Calculated properties

At the r²SCAN+rVV10//rev-vdW-DF2 level, the reaction Ru(cymene)(chd)* + O* → Ru(cyclo[CH2CHCHCHCHCH])(cymene)* + OH* on Ru(0001) precovered with 5.0 O per nm² (1.59 nm² cell, chd: 1,3-cyclohexadiene, cymene: p-cymene) (remark: the same calculation in rev-vdW-DF2 missed its lab check on clean surfaces' barriers; the clean surface's cell may differ in width) shows an energy of the transition state less that on the clean surface, both relative to the gas of 0.39 eV. According to RPBE//rev-vdW-DF2, H2O2(ads) → OOH(ads) + H(ads) on Mo(110) at a (CH3)3CN precoverage of 2.9 nm⁻² (in-plane cell area 1.75 nm²) (remark: only an estimate, as no saddle converged; a reactant or product has no intact minimum; the clean surface's cell may differ in width; the clean surface's value is doubtful) has an energy of the transition state less that on the clean surface, both relative to the gas of 0.35 eV. According to optB88-vdW//rev-vdW-DF2, the reaction Ir(C2H4)2(acac)* → Ir(C2H4)2* + acac* on Ir(211) precovered with 7.7 CO per nm² (1.82 nm² cell, acac: acetylacetonate) (remark: the same calculation in rev-vdW-DF2 missed its lab check on clean surfaces' barriers; the barrier may be too high, as the path starts above the reactants' lowest state; DFT didn't follow the whole path; it binds differently on the clean surface) has an energy of the transition state less that on the clean surface, both relative to the gas of 2.55 eV.